First-principles data

Crystal; Functional; Remark; 0 K thermochemical threshold energy [eV]
gas-phase dissociative ionization e⁻ + Mo(vinyl)F5 → Mo(vinyl)F4 + F⁺ + 2 e⁻; PBE0-D3(BJ)//ωB97X-D3(BJ); not checked against measurements; 20.45
gas-phase dissociative electron attachment e⁻ + ZrCp2 → ZrCp⁻ + Cp; r2SCAN-D4//ωB97X-D3(BJ); not checked against measurements; 3.97